According to PBE, hexagonal Ho3Mn2Te3Se4 [#173] has an average volume per atom of 26.0 Å³/atom.
At the PBE level, HfTaSi [Pnma] shows an average volume per atom of 17.8 Å³/atom.